Calculations on MgTiAl2 (#123) with r²SCAN (remark: metallic, and in good metals electrons carry most of the heat) yield a bulk over shear modulus of 1.16, a longitudinal sound speed of 7.80 km/s, a transverse sound speed of 4.94 km/s, a mean sound speed of 5.43 km/s, a Debye temperature of 632 K and a minimum lattice thermal conductivity of 1.5 W/(m K).
With r²SCAN, we obtain for Ac2AuIrO8 (P-1) a sizes of spin moments (with spin-orbit coupling, Ir) of 0.50 μB.
Calculations on MnAuZn2 (#139) with r²SCAN yield a mean Bader charge (Mn) of 0.70 e, a mean Bader charge (Au) of -1.10 e and a mean Bader charge (Zn) of 0.20 e.
Calculations on Mg4Au2Sn (#166) with r²SCAN yield an interband ε2 (3 eV) of 6.9 and an interband ε2 (5 eV) of 3.5.
Calculations on Zr5PdIn4 (#123) with r²SCAN yield a formation energy of -0.47 eV per atom.
With r²SCAN, we obtain for CoRh3Ga4 (#123) a log moment slope with log volume of 2.14 and a hydrostatic bulk modulus of 196 GPa.
Calculations on Zr2(PO4)3 (#60) with r²SCAN yield a magnetisation of 0.045 T and a spin polarisation at Fermi level of -98 %.
With r²SCAN + spin-orbit coupling, we obtain for VIrSi (#216) a r2SCAN gap with the coupling of 0.39 eV.
With r²SCAN, we obtain for Ca2Ru2Ga (#71) a formation energy of -0.23 eV per atom.
With r²SCAN+rVV10, we obtain for NbV2S6 (#12) a hydrostatic bulk modulus of 31.8 GPa.
With r²SCAN, we obtain for YRh2B2 (#139) a formation energy of -0.75 eV per atom.
With r²SCAN, we obtain for Ba2Cm(BO3)2Cl (#11) an electron density of states mass of 0.67 m_e, an effective density of conduction states at 300 K of 1.4e+19 per cm³, a distance to the next conduction band of its spin of 0.10 eV, a hole mass of 4.2 m_e, a hole density of states mass of 4.6 m_e and an effective density of valence states at 300 K of 2.5e+20 per cm³.
Calculations on Ba3In2Sb4 (Pnnm) with r²SCAN+rVV10 yield a bulk over shear modulus of 1.73, a longitudinal sound speed of 3.23 km/s, a transverse sound speed of 1.85 km/s, a mean sound speed of 2.06 km/s, a Debye temperature of 182 K and a minimum lattice thermal conductivity of 0.34 W/(m K).
Calculations on RbIF6 (#148) with r²SCAN yield a r2SCAN gap without the coupling of 4.32 eV.
With r²SCAN, we obtain for Sr3SbO6 (#148) a volume of 16.6 Å³ per atom.
With r²SCAN, we obtain for Sr3ScTa2O9 (P-3m1) an interband ε2 (0.5 eV) of 0.40, an interband ε2 (0.75 eV) of 0.09, an interband ε2 (1 eV) of 0.04, an interband ε2 (1.25 eV) of 0.15, an interband ε2 (1.5 eV) of 0.43 and an interband ε2 (2 eV) of 0.50.
Calculations on ScHf5N5 (#12) with r²SCAN yield an elastic constant (C11) of 434 GPa, an elastic constant (C12) of 164 GPa, an elastic constant (C13) of 126 GPa, an elastic constant (C22) of 395 GPa, an elastic constant (C23) of 154 GPa and an elastic constant (C33) of 443 GPa.
Calculations on Mg5Rh2Ir (#139) with r²SCAN yield a states at Fermi level with spin-orbit coupling of 0.36 per eV per atom and a cohesive energy with spin-orbit coupling of 3.54 eV/atom.
Calculations on SrAg2 (#191) with r²SCAN yield a states at the Fermi level per eV per atom of its element (Sr 4d) of 0.45 and a states at the Fermi level per eV per atom of its element (Ag 4d) of 0.025.
With r²SCAN, we obtain for Mg14ZnSi (Amm2) a volume of 21.2 Å³ per atom.
With r²SCAN+U, we obtain for Ni2V3W(PO4)6 (#1) a shear modulus of 52.9 GPa, a Young's modulus of 142 GPa, a Poisson ratio of 0.34, a density of 3.90 g/cm³, a hydrostatic bulk modulus of 144 GPa and a universal anisotropy index of 0.43.
Calculations on LaAu5S4 (P-1) with r²SCAN yield an electron mass (at 24° from [1−10]) of 0.29 m_e, an electron mass (at 16° from the normal to the ab plane) of 0.36 m_e and an electron mass (at 8° from [110]) of 1.1 m_e.
With r²SCAN, we obtain for Rh8In (#139) a mean Bader basin volume (Rh) of 14.5 Å³ and a mean Bader basin volume (In) of 13.6 Å³.
With r²SCAN, we obtain for MgAgGa3 (#11) a permittivity at 633 nm (ε1) of -23 and a permittivity at 633 nm (ε2) of 30.